Simulation summary

DFT (r2SCAN) predicts that Al2AsGa3N3Sb [Cm] (remark: doubtful: the cell and its end members may not have kept one structure) has an E_mix (ref. Ga3Al2N3As2 and Ga3Al2N3Sb2, both Cm) of 66.76 meV per atom.